r2SCAN + spin-orbit coupling run on Li5CuO2S (space group P4/mmm) finished: valence spin splitting = 0.00 meV, valence spin splitting coefficient α = 0.00 eV Å, conduction spin splitting = 0.00 meV, conduction spin splitting coefficient α = 0.00 eV Å
r2SCAN + spin-orbit coupling run on CsK2ScP2O8 (space group P-3m1, no. 164) finished: valence spin splitting = 0.00 meV, valence spin splitting coefficient α = 0.00 eV Å, conduction spin splitting = 0.00 meV, conduction spin splitting coefficient α = 0.00 eV Å
r2SCAN + spin-orbit coupling run on NO2SbF6 (space group Cmmm, no. 65) finished: valence spin splitting = 0.00 meV, valence spin splitting coefficient α = 0.00 eV Å, conduction spin splitting = 0.00 meV, conduction spin splitting coefficient α = 0.00 eV Å
r2SCAN + spin-orbit coupling run on HfCu2TeSe2 (space group C2/m, no. 12) finished: valence spin splitting = 0.00 meV, valence spin splitting coefficient α = 0.00 eV Å, conduction spin splitting = 0.00 meV, conduction spin splitting coefficient α = 0.00 eV Å
r2SCAN + spin-orbit coupling run on SrBiO4B (space group P21/c, no. 14) finished: valence spin splitting = 0.00 meV, valence spin splitting coefficient α = 0.00 eV Å, conduction spin splitting = 0.00 meV, conduction spin splitting coefficient α = 0.00 eV Å
r2SCAN + spin-orbit coupling run on Sr2OI2 (space group Ibam, no. 72) finished: valence spin splitting = 0.00 meV, valence spin splitting coefficient α = 0.00 eV Å, conduction spin splitting = 0.00 meV, conduction spin splitting coefficient α = 0.00 eV Å
r2SCAN + spin-orbit coupling run on N2H7PO4 (space group P212121, no. 19) finished: valence spin splitting = 2 meV, conduction spin splitting = 0.00 meV
r2SCAN + spin-orbit coupling run on C6H15Cl2N (space group P-1, no. 2) finished: valence spin splitting = 0.00 meV, valence spin splitting coefficient α = 0.00 eV Å, conduction spin splitting = 0.00 meV, conduction spin splitting coefficient α = 0.00 eV Å
r2SCAN + spin-orbit coupling run on Rb3As2Br6Cl3 (space group P-3m1, no. 164) finished: valence spin splitting = 0.00 meV, valence spin splitting coefficient α = 0.00 eV Å, conduction spin splitting = 0.00 meV, conduction spin splitting coefficient α = 0.00 eV Å
r2SCAN + spin-orbit coupling run on PtCs2I4Br2 (space group I4/mmm, no. 139) finished: valence spin splitting = 0.00 meV, valence spin splitting coefficient α = 0.00 eV Å, conduction spin splitting = 0.00 meV, conduction spin splitting coefficient α = 0.00 eV Å
r2SCAN + spin-orbit coupling run on C15H17Cl2NO2 (space group P-1, no. 2) finished: valence spin splitting = 0.00 meV, valence spin splitting coefficient α = 0.00 eV Å, conduction spin splitting = 0.00 meV, conduction spin splitting coefficient α = 0.00 eV Å
r2SCAN + spin-orbit coupling run on beryllium indium aluminum sulfide BeInAlS4 (space group I-4, no. 82) finished: valence spin splitting = 0.00 meV, conduction spin splitting = 0.00 meV
r2SCAN + spin-orbit coupling run on rubidium potassium sodium sulfide RbKNa2S2 (space group P4mm, no. 99) finished: valence spin splitting = 0.00 meV, conduction spin splitting = 0.00 meV
r2SCAN + spin-orbit coupling run on NaPb2SbBr8 (space group P2/m) finished: valence spin splitting = 0.00 meV, valence spin splitting coefficient α = 0.00 eV Å, conduction spin splitting = 0.00 meV, conduction spin splitting coefficient α = 0.00 eV Å
r2SCAN + spin-orbit coupling run on calcium tungsten nitride CaWN3 (space group C2/m, no. 12) finished: valence spin splitting = 0.00 meV, valence spin splitting coefficient α = 0.00 eV Å, conduction spin splitting = 0.00 meV, conduction spin splitting coefficient α = 0.00 eV Å
r2SCAN + spin-orbit coupling run on Cd2(SO4)(OH)2 (space group C2/c) finished: valence spin splitting = 0.00 meV, valence spin splitting coefficient α = 0.00 eV Å, conduction spin splitting = 0.00 meV, conduction spin splitting coefficient α = 0.00 eV Å
r2SCAN + spin-orbit coupling run on C6H3N3O2S (space group P21/c) finished: valence spin splitting = 0.00 meV, valence spin splitting coefficient α = 0.00 eV Å, conduction spin splitting = 0.00 meV, conduction spin splitting coefficient α = 0.00 eV Å
r2SCAN + spin-orbit coupling run on FrScF4 (space group Cmcm) finished: valence spin splitting = 0.00 meV, valence spin splitting coefficient α = 0.00 eV Å, conduction spin splitting = 0.00 meV, conduction spin splitting coefficient α = 0.00 eV Å
r2SCAN + spin-orbit coupling run on BaAlNbO5 (space group C2/c) finished: valence spin splitting = 0.00 meV, valence spin splitting coefficient α = 0.00 eV Å, conduction spin splitting = 0.00 meV, conduction spin splitting coefficient α = 0.00 eV Å
r2SCAN + spin-orbit coupling run on C13H11N (space group P21, no. 4) finished: valence spin splitting = 0.00 meV, conduction spin splitting = 0.00 meV
r2SCAN + spin-orbit coupling run on Zn6VO16P3 (space group P1, no. 1) finished: valence spin splitting = 0.00 meV, conduction spin splitting = 0.00 meV
r2SCAN + spin-orbit coupling run on SiAsH (space group Pm, no. 6) finished: valence spin splitting = 9 meV, conduction spin splitting = 0.00 meV, conduction spin splitting coefficient α = 0.11 eV Å
r2SCAN + spin-orbit coupling run on cesium silver fluoride Cs2AgF3 (space group C2/c, no. 15) finished: valence spin splitting = 0.00 meV, valence spin splitting coefficient α = 0.00 eV Å, conduction spin splitting = 0.00 meV, conduction spin splitting coefficient α = 0.00 eV Å
r2SCAN + spin-orbit coupling run on SiO2 (space group C2/m, no. 12) finished: valence spin splitting = 0.00 meV, valence spin splitting coefficient α = 0.00 eV Å, conduction spin splitting = 0.00 meV, conduction spin splitting coefficient α = 0.00 eV Å